Calculated properties

1. Sc6N in P-31m: DFT (LDA) density of states within about 0.2 eV of the Fermi level 1.716 states/eV per atom